Calculated properties

According to B2GP-PLYP-D3(BJ)//ωB97X-D3(BJ), the gas-phase dissociation AlCpH2 → AlCpH + H (remark: not checked against measurements) has a dissociation energy at 0 K of 3.27 eV. At the PBE0-D3(BJ)//ωB97X-D3(BJ) level, the CH$_2$I + H channel of gas-phase CH$_3$I dissociation (remark: not checked against measurements) shows a dissociation energy at 0 K of 4.14 eV. According to B2GP-PLYP-D3(BJ)//ωB97X-D3(BJ), the gas-phase dissociation SiMe2(OtBu) → SiMe2 + OtBu (remark: not checked against measurements) has a dissociation energy at 0 K of 3.91 eV. According to CCSD(T)//ωB97X-D3(BJ), the gas-phase dissociation BH2(SiMe3) → BH2 + SiMe3 (remark: not checked against measurements) has a dissociation energy at 0 K of 3.72 eV. According to B2GP-PLYP-D3(BJ)//ωB97X-D3(BJ), the gas-phase dissociation Rh(Me-amd)(CO) → Rh(CO) + Me-amd (Me-amd: N,N'-dimethylacetamidinato) (remark: not checked against measurements) has a dissociation energy at 0 K of 3.37 eV. According to B2GP-PLYP-D3(BJ)//ωB97X-D3(BJ), the gas-phase dissociation AlF3(PMe3) → AlF3 + PMe3 (remark: not checked against measurements) has a dissociation energy at 0 K of 1.56 eV. At the B2GP-PLYP-D3(BJ)//ωB97X-D3(BJ) level, the gas-phase dissociation MgCl(SH) → Mg(SH) + Cl (remark: not checked against measurements) shows a dissociation energy at 0 K of 4.69 eV. At the B2GP-PLYP-D3(BJ)//ωB97X-D3(BJ) level, the SbI + I channel of gas-phase SbI$_2$ dissociation (remark: not checked against measurements) shows a dissociation energy at 0 K of 2.06 eV.